Simulation summary

compound & symmetry & case & measured & functional & result \\
\hline
IrTiO₄ (010) surface & P2₁/c & film 9.7 angstroms in thickness & - & PBE+U & valence band maximum below the vacuum level 6.2 eV \\
GaLu₃O₆ & R3̄ & neutral point defect V_O (site 1 of 2), supercell size: 40 atoms, reference: pure elements & - & PBEsol & E_form 5.8 eV \\
NiPdGeSi (100) surface & Pmn2₁ & film 7.0 angstroms in thickness & - & MACE-MPA-0 (machine-learned potential) & surface formation energy 1.3 J m-2 \\
Sn₂GaPt₉ & P3̄m1 & - & - & revPBE & density of electronic states g(E) within roughly 0.4 eV on either side of the Fermi level 0.387 states/eV per atom \\
AlGaP₂ & R3m & - & - & PET-OMAD-S (machine-learned potential) & volume per atom 20 Å^3/atom \\
ZnHgCd₃Te₅ & Cm & - & - & PET-OMAD-S+D3(BJ) (machine-learned potential) & bulk modulus B0 47 GPa \\
MoW₃Se₆Te₂ & Pm & - & - & r2SCAN+D3(BJ) & electron band mass 0.65 m_e \\
TiTaCN & P4/mmm & neutral point defect V_Ti, calculated in a cell of 32 atoms & - & PBEsol & density of electronic states g(E) within roughly 0.4 eV on either side of the Fermi level 0.330 states/eV per atom \\
Y₂GeSiO₇ & Cm & - & - & PBE & mean bond length at the Y site for 6-fold coordination 2.286 angstrom \\
wurtzite zinc(II) sulfide (112̄0) surface & - & film 7.7 angstroms in thickness & ZnS (phase not stated): ionisation energy = 7.5 eV (photothreshold) & PBE & valence band maximum below the vacuum level 6.2 eV \\
AgCs₃O & P6₃/mmc & - & - & PBE0 & theoretical band-gap energy 3.0 eV \\
Pt2Mo-type Ni₂V & Immm & point defect Pt_Ni, dopant: Pt, 10% & - & LDA & density of electronic states g(E) within roughly 0.4 eV on either side of the Fermi level 0.806 states/eV per atom \\